Simulation summary

Compound; Space group; Functional; Result
K2NaInCl6; P21/c; r2SCAN+rVV10; "rms displacement at 298 K (In, a) 0.126 Å; rms displacement at 298 K (In, b) 0.118 Å; rms displacement at 298 K (In, c) 0.122 Å; rms displacement at 298 K (Cl, a) 0.168 Å; rms displacement at 298 K (Cl, b) 0.162 Å; rms displacement at 298 K (Cl, c) 0.165 Å"
Hf₂ZrPt₄Sb₄; I4̄2m; r²SCAN; "rms displacement at 298 K (Sb, c) 0.070 Å; rms displacement at 298 K (Sb, perpendicular to c) 0.071 Å"
Hg2CdZnS4; I-42m; r²SCAN; "rms displacement at 298 K (Hg, c) 0.162 Å; rms displacement at 298 K (Hg, perpendicular to c) 0.167 Å; rms displacement at 298 K (Cd, c) 0.137 Å; rms displacement at 298 K (Cd, perpendicular to c) 0.134 Å; rms displacement at 298 K (Zn, c) 0.119 Å; rms displacement at 298 K (Zn, perpendicular to c) 0.122 Å"
YPtGa; Pnma; r²SCAN; "rms displacement at 298 K (Y, a) 0.084 Å; rms displacement at 298 K (Y, b) 0.089 Å; rms displacement at 298 K (Y, c) 0.086 Å; rms displacement at 298 K (Pt, a) 0.093 Å; rms displacement at 298 K (Pt, b) 0.077 Å; rms displacement at 298 K (Pt, c) 0.084 Å"
TbPS; Pnma; r²SCAN; "rms displacement at 298 K (S, a) 0.073 Å; rms displacement at 298 K (S, b) 0.071 Å; rms displacement at 298 K (S, c) 0.079 Å"
Na4La3CeS8; R-3m; r2SCAN+rVV10; "rms displacement at 298 K (S, c) 0.103 Å; rms displacement at 298 K (S, perpendicular to c) 0.097 Å"
Li₂PtF₆; P4₂/mnm; r²SCAN; "rms displacement at 298 K (Li, c) 0.110 Å; rms displacement at 298 K (Li, perpendicular to c) 0.130 Å; rms displacement at 298 K (Pt, c) 0.073 Å; rms displacement at 298 K (Pt, perpendicular to c) 0.079 Å; rms displacement at 298 K (F, c) 0.099 Å; rms displacement at 298 K (F, perpendicular to c) 0.118 Å"
La₂BiNiO₆; P2₁/c; r2SCAN+U; "rms displacement at 298 K (Ni, a) 0.070 Å; rms displacement at 298 K (Ni, b) 0.072 Å; rms displacement at 298 K (Ni, c) 0.070 Å; rms displacement at 298 K (O, a) 0.095 Å; rms displacement at 298 K (O, b) 0.095 Å; rms displacement at 298 K (O, c) 0.098 Å"
Y₂MnCrO₆; P2₁/c; r2SCAN+U; "rms displacement at 298 K (Cr, a) 0.054 Å; rms displacement at 298 K (Cr, b) 0.055 Å; rms displacement at 298 K (Cr, c) 0.056 Å; rms displacement at 298 K (O, a) 0.075 Å; rms displacement at 298 K (O, b) 0.072 Å; rms displacement at 298 K (O, c) 0.073 Å"
Mg₂TeSe; I4̄2d; r2SCAN+rVV10; "rms displacement at 298 K (Mg, c) 0.131 Å; rms displacement at 298 K (Mg, perpendicular to c) 0.132 Å; rms displacement at 298 K (Te, c) 0.124 Å; rms displacement at 298 K (Te, perpendicular to c) 0.122 Å; rms displacement at 298 K (Se, c) 0.116 Å; rms displacement at 298 K (Se, perpendicular to c) 0.120 Å"
LiUNbO₆; P2₁/c; r²SCAN; "rms displacement at 298 K (Nb, a) 0.081 Å; rms displacement at 298 K (Nb, b) 0.057 Å; rms displacement at 298 K (Nb, c) 0.061 Å; rms displacement at 298 K (O, a) 0.100 Å; rms displacement at 298 K (O, b) 0.094 Å; rms displacement at 298 K (O, c) 0.097 Å"
SrCa₃Se₄; Cmmm; r2SCAN+rVV10; "rms displacement at 298 K (Sr, a) 0.091 Å; rms displacement at 298 K (Sr, b) 0.091 Å; rms displacement at 298 K (Sr, c) 0.088 Å; rms displacement at 298 K (Ca, a) 0.096 Å; rms displacement at 298 K (Ca, b) 0.097 Å; rms displacement at 298 K (Ca, c) 0.096 Å"
β-FeSO₄; -; r2SCAN+U; "rms displacement at 298 K (Fe, a) 0.091 Å; rms displacement at 298 K (Fe, b) 0.086 Å; rms displacement at 298 K (Fe, c) 0.095 Å; rms displacement at 298 K (S, a) 0.071 Å; rms displacement at 298 K (S, b) 0.080 Å; rms displacement at 298 K (S, c) 0.073 Å"
AgCdInS₃; Cm; r2SCAN+rVV10; "rms displacement at 298 K (In, a) 0.136 Å; rms displacement at 298 K (In, b) 0.122 Å; rms displacement at 298 K (In, c) 0.140 Å; rms displacement at 298 K (S, a) 0.139 Å; rms displacement at 298 K (S, b) 0.144 Å; rms displacement at 298 K (S, c) 0.141 Å"
Y₃NiAlS₇; P6₃; r²SCAN; "rms displacement at 298 K (Y, c) 0.090 Å; rms displacement at 298 K (Y, perpendicular to c) 0.090 Å; rms displacement at 298 K (Ni, c) 0.092 Å; rms displacement at 298 K (Ni, perpendicular to c) 0.090 Å; rms displacement at 298 K (Al, c) 0.076 Å; rms displacement at 298 K (Al, perpendicular to c) 0.091 Å"
Co(HSeO₃)₂·2H₂O; P2₁/c; r2SCAN+U+rVV10; "rms displacement at 298 K (Co, a) 0.094 Å; rms displacement at 298 K (Co, b) 0.110 Å; rms displacement at 298 K (Co, c) 0.107 Å; rms displacement at 298 K (H, a) 0.174 Å; rms displacement at 298 K (H, b) 0.178 Å; rms displacement at 298 K (H, c) 0.178 Å"
Sr₃Zn₂P₄; C2/m; r²SCAN; "rms displacement at 298 K (P, a) 0.087 Å; rms displacement at 298 K (P, b) 0.098 Å; rms displacement at 298 K (P, c) 0.089 Å"
Gd₂GeB₂O₈; Pbcn; r²SCAN; "rms displacement at 298 K (B, a) 0.064 Å; rms displacement at 298 K (B, b) 0.062 Å; rms displacement at 298 K (B, c) 0.068 Å; rms displacement at 298 K (O, a) 0.072 Å; rms displacement at 298 K (O, b) 0.076 Å; rms displacement at 298 K (O, c) 0.082 Å"
BaCaMg₂Si₂; P3̄m1; r²SCAN; "rms displacement at 298 K (Ba, c) 0.102 Å; rms displacement at 298 K (Ba, perpendicular to c) 0.117 Å; rms displacement at 298 K (Ca, c) 0.112 Å; rms displacement at 298 K (Ca, perpendicular to c) 0.119 Å; rms displacement at 298 K (Mg, c) 0.173 Å; rms displacement at 298 K (Mg, perpendicular to c) 0.100 Å"
NiAs-type CoSe; P6₃/mmc; r²SCAN; "rms displacement at 298 K (Co, c) 0.096 Å; rms displacement at 298 K (Co, perpendicular to c) 0.087 Å; rms displacement at 298 K (Se, c) 0.097 Å; rms displacement at 298 K (Se, perpendicular to c) 0.082 Å"
BaMg₂O₃; Immm; r²SCAN; "rms displacement at 298 K (O, a) 0.081 Å; rms displacement at 298 K (O, b) 0.074 Å; rms displacement at 298 K (O, c) 0.084 Å"
Cs₂Li₂SiO₄; P1̄; r²SCAN; "rms displacement at 298 K (Si, a) 0.084 Å; rms displacement at 298 K (Si, b) 0.085 Å; rms displacement at 298 K (Si, c) 0.100 Å; rms displacement at 298 K (O, a) 0.107 Å; rms displacement at 298 K (O, b) 0.113 Å; rms displacement at 298 K (O, c) 0.121 Å"
Ba₂ScHO₃; I4mm; r²SCAN; "rms displacement at 298 K (H, c) 0.151 Å; rms displacement at 298 K (H, perpendicular to c) 0.180 Å"
BaAgAuS₂; Cmme; r²SCAN; "rms displacement at 298 K (Au, a) 0.125 Å; rms displacement at 298 K (Au, b) 0.109 Å; rms displacement at 298 K (Au, c) 0.154 Å; rms displacement at 298 K (S, a) 0.133 Å; rms displacement at 298 K (S, b) 0.129 Å; rms displacement at 298 K (S, c) 0.117 Å"